Calculated properties

Si0.5Ge0.5(100) surface with OH on the Si atom and H on the Ge atom of every dimer, on alternating sides of the dimer row, etch step (*Ge)2(*GeH)Si(OH) + HF(g) + H2O(g) → (*Ge)(*GeH)SiF(OH) + *GeH + H2O(g) (HF breaking the Si-Ge back bond, with H2O as the proton's relay), at the Si that starts bonded to O at 1.66, Ge at 2.39, Ge at 2.39 and Ge at 2.46 Å, whose 2.39 Å bond breaks, 1.22 nm² cell | HSE06-D3(BJ)//r2SCAN+rVV10 (remark: r2SCAN+rVV10 missed its lab check on barriers; a lower path may exist; one random arrangement of the alloy) | activation barrier (from the adsorbed state): 1.83 eV | transition-state energy (relative to the separated reactants): 0.65 eV | reverse barrier (from the adsorbed products): 1.71 eV